First-principles data

## ordered Hf0.5Zr0.5O2 [Pc], Si-La pair (Si(Hf)–La(Hf)), polar orthorhombic phase, Hf and Zr in alternate (001) planes, charge 0, spin 1/2, about C1 symmetry, nucleus: La with 8 O at 2.32 to 2.91 Å, part of the defect, 4.56 Å from the atom with the most spin
r²SCAN on HSE06 geometries results
remark: a lower, rearranged state exists
Voronoi spin population of the atom: 0.007 electrons

## beta-Ga2O3 [C2/m], Hg on Ga's site, charge +1, spin 1, on the Ga site with 6 O at a mean 2.00 Å, about Cs symmetry, nucleus: Hg with 6 O at 2.09 to 2.20 Å, part of the defect and with the most spin
PBEsol on HSE06 geometries results
Voronoi spin population of the atom: 0.412 electrons

## sinoite (N2OSi2), vanadium atom occupying a Si lattice site, charge 0, spin 1/2, about C1 symmetry, nucleus: V with 1 O at 1.75 Å and 3 N at 1.84 to 1.85 Å, part of the defect and with the most spin
r²SCAN on HSE06 geometries results
Voronoi spin population of the atom: 0.949 electrons

## monoclinic O2Zr [P2_1/c], Ta-Hf pair (Ta(Zr)–Hf(Zr)), charge 0, spin 1/2, about C1 symmetry, nucleus: Hf with 7 O at 2.05 to 2.26 Å, part of the defect, 3.45 Å from the atom with the most spin
PBEsol on HSE06 geometries results
Voronoi spin population of the atom: 0.001 electrons

## rutile O2Sn, Ga-F pair (Ga(Sn)–F(O)), charge +1, spin 1/2, about Cs symmetry, nucleus: Sn with 6 O at 2.05 to 2.10 Å, 4.71 Å from the atom with the most spin, mean of 2 alike
DD-PBE0 on HSE06 geometries results
Voronoi spin population of the atom: 0.000 electrons

## 3C-SiC [F-43m], P on Si's site next to interstitial H, 3C polytype, charge +1, spin 1/2, about C3v symmetry, nucleus: C with 4 Si at 1.87 to 1.90 Å, 3.56 Å from the atom with the most spin, mean of 3 alike
r²SCAN on HSE06 geometries results
remark: this charge is never the stable one
Voronoi spin population of the atom: 0.001 electrons

## α-quartz O2Si, Zr-Ge pair (Zr(Si)–Ge(Si)), charge -1, spin 1/2, about C1 symmetry, nucleus: Si with 4 O at 1.59 to 1.64 Å, 3.08 Å from the atom with the most spin
DD-PBE0 on HSE06 geometries results
remark: a lower, rearranged state exists
Voronoi spin population of the atom: 0.007 electrons

## zincblende Si0.5Ge0.5, Ta atom occupying a Si lattice site (Ta(Si)), an ordered alloy, charge 0, spin 1/2, about D2d symmetry, nucleus: Si with 4 Ge at 2.39 to 2.40 Å, 7.87 Å from the atom with the most spin, mean of 8 alike
HSE06 hybrid DFT results
Voronoi spin population of the atom: 0.001 electrons

## Ge-I, As–vacancy pair (E center) (V(Ge)–As(Ge)), at the measured lattice, charge 0, spin 1/2, about Cs symmetry, nucleus: Ge with 4 Ge at 2.45 to 2.46 Å, 4.18 Å from the atom with the most spin
HSE06 hybrid DFT results
remark: probably depends on the cell's size; sensitive to the k-mesh
Voronoi spin population of the atom: 0.033 electrons
net s-electron spin within the atom's projector augmented-wave sphere: 0.002 electrons
atomic p spin population ρp (PAW sphere): 0.019 electrons
d-projected spin magnetization within the atom's PAW sphere: 0.001 electrons

## α-Al2O3 [R-3c], interstitial Ru, charge 0, spin 1, about S6 symmetry, nucleus: Ru with 2 Al at 2.20 Å and 6 O at 2.22 Å, part of the defect and with the most spin
DD-PBE0 on HSE06 geometries results
remark: the ground state is unsure
Voronoi spin population of the atom: 1.623 electrons

## monoclinic HfO2 [P2_1/c], Nb-La pair (Nb(Hf)–La(Hf)), charge -1, spin 1/2, about C1 symmetry, nucleus: La with 7 O at 2.25 to 2.44 Å, part of the defect, 3.34 Å from the atom with the most spin
r²SCAN on HSE06 geometries results
Voronoi spin population of the atom: 0.002 electrons

## zincblende GaP [F-43m], Au atom occupying a Ga lattice site (Au(Ga)), charge -1, spin 1/2, about Cs symmetry, nucleus: P with 4 Ga at 2.36 to 2.38 Å, 7.69 Å from the atom with the most spin, mean of 2 alike
HSE06 hybrid DFT results
Voronoi spin population of the atom: 0.023 electrons
net s-electron spin within the atom's projector augmented-wave sphere: 0.002 electrons
atomic p spin population ρp (PAW sphere): 0.013 electrons